DFT results

r²SCAN ΔSCF on r²SCAN+rVV10 geometries predicts that a Cl atom (bonded to 3 Mo of the surface; one of 3 alike) of reacted MoOCl4 (split into ClMoO (on Mo) and 3 × Cl (on Mo)) on pristine molybdenum (110) substrate (adsorbed at a surface density of 0.89 × 10¹⁴ per cm²) (remark: its lab check passed, but had no case like this; other products may be lower) has a Cl 2p3/2 BE (vs. E_F, one-point calibration to experiment) of 199.32 eV.
LC-ωPBE-D3(BJ)/SMD//B3LYP-D4 gives the aqueous cleavage of the Si-Si bond of SiH(SiH3)2-SiH3 (a cluster model of silicon) by HCl (3 further explicit waters, etchant at 1 mol/L, its parts already together, direct path with no adduct) (remark: this method missed its lab check) an effective activation Gibbs energy at 25 °C (maximum rise above the lowest preceding minimum, reactants included) of 146.7 kJ/mol and a per-bond log10 TST rate (rate in s⁻¹) for 1 M preassociated etchant at T = 25 °C of -12.9.
rev-vdW-DF2//r²SCAN+rVV10 predicts that the reaction Ru(C5H5)(CO)2* + H2 → RuH(CO)2* + CpH on amorphous SiO2 with 4.1 OH per nm², carrying the product of O-H* + RuCpEt(CO)2 → O-Ru(C5H5)(CO)2* + C2H6 (1.45 nm² periodic slab model) (remark: not checked against measurements; one patch of a glass that a learned potential made; the precursor's own reaction is doubtful; the slab has a lower form) has an activation barrier from the adsorbed state of 1.82 eV, an E_TS − E(separated reactants) of 1.73 eV and a reaction energy from the separated reactants to the separated products of 1.38 eV.
DD-r²SCAN gives a substitutional Al impurity complexed with an interstitial Ni atom (Al_Si–Niᵢ) in silicon (Si) (lowest-energy configuration for each charge state) a P_min (q = -1, E_F at VBM), lowest principal value of the elastic dipole tensor P_ij (P > 0 for expansion) of 3.8 eV, a middle principal elastic dipole moment at charge -1, Fermi level at VBM (sign convention: positive expands the crystal) of 5.7 eV and a largest elastic dipole eigenvalue at charge -1, Fermi energy at the valence-band maximum (positive if the lattice expands) of 7.4 eV.
r²SCAN on r²SCAN+rVV10 geometries gives a surface N atom (bonded to 2 H and Si, and to Zr of the adsorbate; donating an H bond to N; 0.1 Å above the adsorbate-free surface's top heavy atom; one of 3 alike) beside the adsorbed product of the step N-ZrCl3* + NH3 → N-ZrCl2(NH2)* + HCl (earlier: ZrCl4 binds at N-H and loses Cl as HCl) on Si₃N₄(0001) (β phase, NH₂: 6.0 nm⁻², NH: 6.0 nm⁻²) (adsorbed at a surface density of 0.67 × 10¹⁴ per cm²) (remark: the product may have lower forms) a ground-state QTAIM charge of N of -1.63 e, a Bader charge of N with the core hole (hole charge included) of -1.47 e and a CLS_max − CLS_min for N 1s over like atoms (initial state) of 0.41 eV.
DFT (r2SCAN) predicts that an excess La atom in non-crystalline SiO₂ (defect charge +1, energetically preferred site of each cell, arithmetic mean over cells) (remark: a learned potential made the glass) has a Bader charge of La of 2.25 e and a spin moment of the whole cell (N↑ − N↓) of 0 μB.
HISS gives V_O defect in amorphous In-Ga-Zn oxide, In/Ga/Zn = 2/1/2 (remark: a learned potential made the glass; not checked against measurements) a std. dev. over samples of the +2/0 transition energy level, most stable site for each charge of 0.14 eV.
r²SCAN+rVV10 predicts that the reaction C5H10F3OSi* + H* → C5H11F3OSi at a full inhibitor layer of (dimethylamino)dimethyl(3,3,3-trifluoropropyl)silane (bound by SiMe2(C2H4CF3)(NMe2) + H* → SiC5H10F3* + C2H7N; 1.8 per nm²) on a-Al₂O₃ slab with 7.2 surface OH per nm² (1.11 nm² periodic slab model) (remark: one patch of a glass that a learned potential made; the slab has a lower form) has a d_TS(H–O) of the bond formed in the reaction of 1.09 Å, an O–H separation at the saddle point for the bond that breaks of 1.47 Å, an O–Al separation at the saddle point for the bond that breaks of 1.88 Å, a lower bound for the imaginary normal-mode frequency of the first-order saddle point of 416 cm⁻¹ and a ΔZPE‡ of -0.07 eV.
r²SCAN + T-matrix and Boltzmann transport predicts that a substitutional H impurity (HGe) in germanium (Ge) (charge state -3, off-site H (interstitial–vacancy-like), free-carrier scattering neglected, defect concentration 1×10²⁰ cm⁻³) (remark: this method missed its lab check on dopants that give free carriers; rough, as its electronic state depends on the k-points; rough, as an atom is too loosely held to be harmonic; sensitive to a small gap between the defect's levels) has a 200 K lattice thermal conductivity of 26.6 W/m·K, a 400 K lattice thermal conductivity of 17.7 W/m·K and a 600 K lattice thermal conductivity of 13.6 W/m·K.
B2GP-PLYP-D3(BJ)//ωB97X-D3(BJ) gives the gas-phase dissociation Hf(NH2)3(NMe2) → Hf(NH2)2(NMe2) + NH2 (remark: not checked against measurements) a bond cleavage energy at 0 K of 4.58 eV.
DFT (r2SCAN) gives Sn_In + H near the interface of amorphous HfO₂ on amorphous In₂O₃ (6.6 Å deep in a-In₂O₃, measured from interface 1) (remark: one site in one model; not checked against measurements) a binding energy relative to interstitial H 4.9 Å into amorphous In₂O₃, bound positive, Fermi level at the amorphous In₂O₃ valence band edge of 0.03 eV, an energy to release H to an interstitial site 4.9 Å into amorphous In₂O₃, Fermi level at mid-gap of amorphous In₂O₃ of 0.03 eV and a binding energy (positive if bound) relative to interstitial H 4.9 Å into the amorphous In₂O₃, Fermi level at the CBM of amorphous In₂O₃ of 0.04 eV.
harmonic transition-state theory on optB88-vdW//rev-vdW-DF2 gives the reaction TiF4* + SiCl3* → TiF3* + SiCl3F* on Si-terminated C49-TiSi2(021) (axes a < c < b) (remark: the same calculation in rev-vdW-DF2 missed its lab check on barriers; the saddle is only one stage's, and another may be higher; DFT didn't follow the whole path) a log10 of the forward reaction rate per site in s⁻¹ at unit coverages and 200 °C of 4.4, a log10 of the forward reaction rate per site in s⁻¹ at unit coverages and 300 °C of 5.7 and a log10 of the forward reaction rate per site in s⁻¹ at unit coverages and 400 °C of 6.5.
DFT (r2SCAN) predicts that Al on Ga's site next to interstitial O in InGaZnO4 (P2/m) (Ga and Zn ordered in rows, charge +2, C1 symmetry, atom: the defect's O, with 2 O and 1 In as neighbours) has a highest local vibrational mode (LVM) frequency with only this atom allowed to move of 733 cm⁻¹, an Einstein wavenumber along the intermediate principal axis (all other atoms fixed) of 583 cm⁻¹ and an Einstein-oscillator wavenumber ν̃_E for one atom vibrating along its axis of smallest force constant in an otherwise rigid lattice of 293 cm⁻¹.
r²SCAN + spin-orbit coupling + Boltzmann transport predicts that indium (In) (I4/mmm) has a ρ_ph along the a axis at 295 K of 10.3 μΩ·cm, a ρ_ph along the c axis at 295 K of 11.1 μΩ·cm and an average electrical resistivity over crystal directions at 295 K, phonon scattering only of 10.5 μΩ·cm.
ωB97M-V/SMD//B3LYP-D4 predicts that the second transition state in the aqueous cleavage of the Ge-O bond of Ge(OH)3-OSi(OH)3 (a cluster model of SiGe's oxide) by H3PO4 (3 further explicit waters, etchant at 1 mol/L, associative path; at this point: H transfer) has a Wiberg bond order between the central Ge and the leaving O of 0.41, an IAO atomic charge at the Ge centre of 1.75 e and an IAO atomic charge on the departing O atom of -0.90 e.
DFT (r2SCAN) predicts that substitutional Mn on Al sites at the (112)[1-10] symmetric tilt grain boundary of θ-phase CuAl₂ (areal solute density 1/0.83 nm⁻²) (remark: not checked against measurements) has a solute segregation energy to the energetically preferred site from a substitutional site in bulk CuAl₂ (negative if bound) of -0.46 eV.
hybrid DFT (HSE06) predicts that an interstitial H₂ molecule in 2:1:3 amorphous In-Ga-Zn oxide (ratio In:Ga:Zn) (site-averaged next to voids, Fermi level at E_c, reference state: gaseous H₂) (remark: a learned potential made the glass; not checked against measurements) has a defect formation energy (DFE) for q = 0, H₂ in molecular form of 0.33 eV.
r²SCAN-D4/SMD//B3LYP-D4 with no outer waters predicts that the aqueous conversion of [Fe(NH3)3(H2O)3]²⁺ (octahedral, quintet) to [Fe(NH3)3(H2O)2]²⁺ (trigonal bipyramidal, quintet) (equation balanced using liquid H2O) (remark: not checked against measurements) has a standard Gibbs free energy change at 25 °C of 8.7 kJ/mol.
optB86b-vdW predicts that a van der Waals heterostructure of monolayer BN on polar monolayer Al₂Se₃ (α-In₂Se₃ structure) (√7×√7 on √3×√3 cells, rotated by 11°, the polar layer strained to fit, the polar layer's dipole towards BN, which lies on its fourfold side) (remark: not checked against measurements) has an interlayer BE of 18.14 meV/Å^2, a vertical distance between the nearest atomic planes of adjacent layers of 3.470 Å and an electrostatic potential jump across the slab, top minus bottom vacuum of 1.840 V.
ωB97M-V//ωB97X-D3(BJ) gives the gas-phase dissociation IrCp(NCMe)⁻ → Ir(NCMe) + Cp⁻ (NCMe: acetonitrile) (remark: not checked against measurements) a D(0 K) of 2.35 eV.
hybrid DFT (HSE06) predicts that an interstitial H atom complexed with an interstitial H atom (Hᵢ–Hᵢ) in disilicon dinitride oxide (Si₂N₂O) (Cmc2₁) (lowest-energy configuration for each charge state) (remark: the pair may not be bound; not checked against measurements) has a (+2/0) thermodynamic transition level above the valence band edge of 1.74 eV, a pressure coefficient of ε(+2/0) − E_V of 31 meV/GPa and a pressure coefficient of the depth of the (+2/0) charge transition level below the conduction band edge of 27 meV/GPa.
HSE06 on r²SCAN geometries gives an O vacancy holding one H (charge 0; as H on metal; the missing O was bonded to 1 In and 2 Ga; nearest metals Ga at 1.9 Å, In at 2.1 Å, Ga at 2.6 Å, Zn at 2.7 Å and In at 3.3 Å) in amorphous In-Ga-Zn oxide (In:Ga:Zn = 1:2:1) (remark: not checked against measurements; a learned potential made the glass; this form is never the stable one in HSE06) a standard deviation σ of the entire In, Ga and H hyperfine pattern in ESR of 238.7 mT, a standard deviation of the full EPR spectrum due to In, Ga and H hyperfine splittings excluding the largest-contributing nucleus of 24.6 mT and a participation ratio P of the spin distribution (~170-atom cell, whole cell = 1) of 0.038.
harmonic transition-state theory on r²SCAN+rVV10//rev-vdW-DF2 predicts that CH₂CCHC* → CHCCHC* + H* on Rh(111) (remark: the same calculation in rev-vdW-DF2 missed its lab check on barriers; the slab's lower magnetic state isn't used) has a base-10 logarithm of the forward reaction rate constant in s⁻¹ at 200 °C of 7.0, a base-10 logarithm of the forward reaction rate constant in s⁻¹ at 300 °C of 8.1, a base-10 logarithm of the forward reaction rate constant in s⁻¹ at 400 °C of 8.9 and a log10 of the reverse rate constant in s⁻¹ at 300 °C, per site at unit coverages of 6.2.
ωB97X-D3(BJ) predicts that gaseous SiH2(OMe2)⁺ (doublet, cation of: (dimethyl ether)dihydridosilicon) has a stockholder (Hirshfeld) charge on Si of 0.48 e, a Hirshfeld charge of each terminal hydrogen attached directly to the central silicon of -0.02 e, a Hirshfeld charge on the dimethyl ether ligand of 0.56 e, a spin population (Hirshfeld) of the silicon atom of 0.79, an unpaired spin population on each terminal H of the central Si from Hirshfeld analysis of 0.06 and a Hirshfeld spin population on the dimethyl ether ligand of 0.08.